First-principles data

## gas-phase reaction WOCl2 → WCl2 + O
a collision-limit estimate on ωB97M-V//PBE0-D3(BJ) with Lindemann falloff results
remark: not checked against measurements; a ground state's spin is unsure
common logarithm of an upper bound to k in s⁻¹ at 300 °C, N2 bath gas at 100 Pa: -51.0

## cluster of 3 iridium atoms on the otherwise adsorbate-free (110) face of rutile TiO2, lowest form found, unreacted with the surface
GGA-PBEsol results
remark: the same calculation in r2SCAN+rVV10 missed its lab check; depends on the slab's thickness
energy gain per atom on clustering of isolated adatoms (positive if clustering is favourable): 1.93 eV
detachment energy of one atom to an isolated adatom: 2.87 eV
excess energy per atom relative to the bulk metal: 3.19 eV
mean adsorption energy per atom relative to free atoms (positive = exothermic): 5.19 eV

## β-carborundum, B_Si, 3C polytype, charge 0, spin 1/2, about C3v symmetry, nucleus: C with 1 B at 1.65 Å and 3 Si at 1.91 Å, 3.12 Å from the atom with the most spin, mean of 3 alike
HSE06 results
smallest-magnitude principal value of the ¹³C hyperfine tensor: 4.57 MHz
intermediate-magnitude principal value of the ¹³C hyperfine tensor: 4.83 MHz
¹³C hyperfine tensor eigenvalue with the largest absolute value: 16.0 MHz
core-polarization correction to the ¹³C Fermi-contact hyperfine coupling: -3.86 MHz

## water attack in the aqueous phase that breaks the Si–Si bond of Si(OH)2-Si on a (100)-type edge of a ten-atom silicon cage passivated with hydrogen, 3 further explicit waters, in pure water, direct path with no adduct
ωB97M-V/SMD//B3LYP-D4 results
remark: this method missed its lab check; the change with temperature is unreliable
activation free energy at 80 °C (largest rise from the reactants or any earlier minimum): 75.6 kJ mol⁻¹
per-bond log10 TST rate (rate in s⁻¹) in water alone at T = 80 °C: 1.7
activation free energy at 160 °C (largest rise from the reactants or any earlier minimum): 89.7 kJ mol⁻¹
per-bond log10 TST rate (rate in s⁻¹) in water alone at T = 160 °C: 2.1

## B3-type GaN with Dy at 8.33% cation-site occupancy, stress-free, one quasi-random Ga44Dy4N48 cell
r²SCAN results
remark: not checked against measurements
relative energy with respect to the wurtzite phase: 24.8 meV per formula unit

## the aqueous cleavage of the Si-N bond of SiH3-NHSiH3 (a cluster model of hydrogen-rich nitride or polysilazane) by water, 3 further explicit waters, in pure water, associative path
ωB97M-V/SMD//B3LYP-D4 results
remark: this method missed its lab check
ΔGRC relative to isolated reactants (T = 25 °C): 22.0 kJ mol⁻¹
Gibbs free energy of the first transition state (Si-O bond formation and 4 H transfers) relative to the separated reactants at 25 °C: 99.1 kJ mol⁻¹
free energy of intermediate 1 (adduct) at 25 °C with respect to the separated reactants: 8.5 kJ mol⁻¹
Gibbs free energy change ΔG on going from the separated reactants to the second TS (Si–O bond formation) at 25 °C: 89.7 kJ mol⁻¹
G(INT2, adduct) − G(separated reactants) at 25 °C: 73.9 kJ mol⁻¹
Gibbs free energy change from the separated reactants to the product complex at 25 °C: -4.2 kJ mol⁻¹

## one CH4 molecule on free-standing monolayer h-BN with a four-atom hole (one N and its three neighbours) whose 6 rim atoms are replaced by O, at the transition state for passing through
r2SCAN+rVV10 results
center-of-mass distance from the midplane of the sheet: 0.07 Å
lateral COM distance from the defect centre: 0.13 Å
net Bader charge on the molecule: 0.00 e
minimum distance between H of the molecule and O of the sheet: 2.00 Å
minimum distance between C of the molecule and O of the sheet: 2.64 Å
longest C-H bond length in the molecule: 1.084 Å

## a-Al2O3 (7.2 OH/nm²), reaction [C4H9O3P]H* + Mo(NtBu)2(NMe2)2 → [C4H9O3P]Mo(NtBu)2(NMe2)* + HNMe2 (Mo(NtBu)2(NMe2)2 = bis(tert-butylimido)bis(dimethylamido)molybdenum) at a full inhibitor layer of butylphosphonic acid (bound by BuPO3H2 + OH* → PC4H10O3* + H2O; 5.4 per nm²), 1.11 nm² cell
rev-vdW-DF2//r2SCAN+rVV10 results
remark: not checked against measurements; one patch of a glass that a learned potential made; the reference layer relaxed to a lower form; the slab has a lower form
transition-state energy relative to the separated reactants: 0.47 eV

## CH3NC* on Co/Si-terminated CoSi(100)
r2SCAN+rVV10//rev-vdW-DF2 results
remark: the same calculation in rev-vdW-DF2 missed its lab check; the slab's lower magnetic state isn't used
ΔEf (vs. CH4(g), NH3(g), H2(g)): 2.62 eV

## a-SiO2 (4.1 OH/nm²), reaction O-H* + HfCp2Me2 → O-Hf(C5H5)2Me* + CH4 (HfCp2Me2 = bis(cyclopentadienyl)dimethylhafnium) at a full inhibitor layer of acetic acid (bound by AcOH + OH* → C2H3O2* + H2O; 3.4 per nm²), less one molecule per cell,, 1.45 nm² cell
optB88-vdW//r2SCAN+rVV10 results
remark: not checked against measurements; one patch of a glass that a learned potential made; the slab has a lower form
transition-state energy relative to the separated reactants: -0.34 eV
surface reaction barrier starting from the adsorbed state: 0.68 eV
ΔETS, inhibited minus uninhibited surface, each at its best site: 0.72 eV
reaction energy from the separated reactants to the adsorbed products: -2.35 eV
reaction energy between isolated reactants and isolated products: -2.54 eV

## Ru(0001), with a quarter layer of O in hcp hollows (2×2), Cl atom (in ClMoO2; bonded to Mo, and to Ru of the surface) of the adsorbed product of the step MoO2Cl2 → MoO2Cl* + Cl*, coverage 0.99 per nm²
PBEsol ΔSCF on r2SCAN+rVV10 geometries results
remark: not checked against measurements; the product may have lower forms
ΔBE(Cl 2p3/2) vs. Cl bonded to Mo in MoO2Cl2(g) (adsorbate-free surface work function Φ added): -2.37 eV

## gaseous Sr(allyl), name: (allyl)strontium
B2GP-PLYP-D3(BJ)//ωB97X-D3(BJ) results
remark: not checked against measurements
first vertical ionization energy: 5.04 eV
adiabatic ionization energy (AIE): 4.98 eV
electron affinity at the fixed neutral geometry: 0.71 eV
EA_adiab: 0.79 eV
anion vertical electron detachment energy (VEDE): 0.81 eV

## first transition state in the aqueous cleavage of the Si-O bond of Si(OH)2-O in the ring Si(OH)2O(Si(OH)2O) (a cluster model of strained SiO2) by water (helped by H3PO4), 3 further explicit waters, etchant at 1 mol/L, associative path; at this point: Si-O forms
B3LYP-D4/C-PCM results
silicon–oxygen separation along the bond to the leaving group: 1.693 Å
magnitude of the unstable-mode frequency: 63 1/cm
Si···O distance for the bond being formed: 2.959 Å
entering group–reaction centre–leaving group angle: 81 deg

## Ir adatom on O-precovered Ir(111) (9.7 O/nm²), 1.03 nm² cell
r2SCAN+rVV10//rev-vdW-DF2 results
remark: the same calculation in rev-vdW-DF2 missed its lab check on clean surfaces; the layer rearranges into a higher form than its reference, and a lower one may exist; the search may have missed a lower arrangement of the layer
formation energy referenced to solid Ir: 1.36 eV
coverage-induced change in adsorption energy from the clean surface (positive if weaker): -0.58 eV

## ordered Sc0.125Al0.875N (space group No. 8), Ag_Sc, an ordered alloy
HSE06 results
lowest thermodynamically stable charge state: -2 e

## amorphous InGaZnO4 (cooled at 270 K/ps), In atom (with a share of the trapped electrons; neighbours O at 2.09, 2.14, 2.15 and 2.44 Å; nearest metal In at 2.86 Å; 2.17 Å from the defect) at an O vacancy (charge 0; the missing O was bonded to 2 In and 1 Ga; nearest metals In at 1.0 Å, In at 2.2 Å, Ga at 2.9 Å, Ga at 3.4 Å and Zn at 3.7 Å)
HSE06 ΔSCF on r2SCAN geometries results
remark: not checked against measurements; a learned potential made the glass; the structure isn't a minimum in HSE06
In 3d BE shift vs. mean In BE of the defect-free film: -0.60 eV

## aqueous conversion of [Co(H2P2O7)(H2O)4] (octahedral, quartet, ligand bound by 2 phosphoryl O, protonated at phosphoryl O ×2) to [Co(H2P2O7)(H2O)5] (octahedral, quartet, ligand bound by 1 phosphoryl O, protonated at phosphoryl O ×2), balanced by liquid water; ligand, in any protonation state: pyrophosphate
r2SCAN-D4/SMD//B3LYP-D4 with no outer waters results
remark: not checked against measurements
Gibbs energy change under standard-state conditions at 25 °C: 6.9 kJ mol⁻¹

## tetragonal zirconium(IV) oxide, substitutional vanadium on the Zr site, with the pure elements as reservoirs
rev-vdW-DF2 with HSE06 band edges results
remark: not checked against measurements
midgap formation energy: 3.66 eV
most stable charge state with the Fermi level at midgap: 1 e

## an isolated pair of neutral Mg and Pt atoms, lowest electronic state found, spin-unrestricted
scalar-relativistic r2SCAN results
⟨S²⟩ at 0.6 Å: 2.05
⟨S²⟩ at 0.7 Å: 2.02
⟨S²⟩ at 0.8 Å: 2.03
⟨S²⟩ at 0.9 Å: 2.01
⟨S²⟩ at 1 Å: 2.01
⟨S²⟩ at 1.1 Å: 2.01

## Ce:HfO2 in the antipolar Pbca phase, 9.38 cation% Ce, stress-free, one quasi-random Hf29Ce3O64 cell
r2SCAN+rVV10 results
remark: not checked against measurements
total energy relative to the ferroelectric orthorhombic phase (Pca21): -13.2 meV per formula unit

## gas-phase ion-pair formation e⁻ + GaMe2(dmp) → GaMe(dmp)⁺ + CH3⁻ + e⁻, dmp: 3-dimethylaminopropyl
B2GP-PLYP-D3(BJ)//ωB97X-D3(BJ) results
remark: not checked against measurements
thermochemical reaction threshold ΔE(0 K): 7.98 eV

## fcc Cu [111]-tilt asymmetric GB (0 1 -1)/(1 5 -6) (8.9°)
RPBE results
remark: not checked against measurements; a lower structure may exist; may depend on the cell's size
grain boundary formation energy: 0.44 J/m^2

## Ta(CH3)Cl adsorbed on the N-terminated (10-11) surface of ε-TaN
r2SCAN+rVV10//rev-vdW-DF2 results
remark: the same calculation in rev-vdW-DF2 missed its lab check
energy of formation from Ta(s), CH4(g), HCl(g) and H2(g): -1.91 eV

## O at an interstitial site in amorphous In-Zn oxide (In:Zn = 1:1 at. ratio), at a site where it rests at charge 0 as a peroxide ion, with O bonded to Zn at 1.94 Å, In at 2.22 Å, Zn at 2.38 Å, and O bonded to Zn at 1.95 Å, In at 2.28 Å, Zn at 2.47 Å
HSE06 results
remark: a learned potential made the glass; not checked against measurements, and a related check on crystals missed; a single hole may be bound too weakly; one site in one model
correlation energy U: -1.01 eV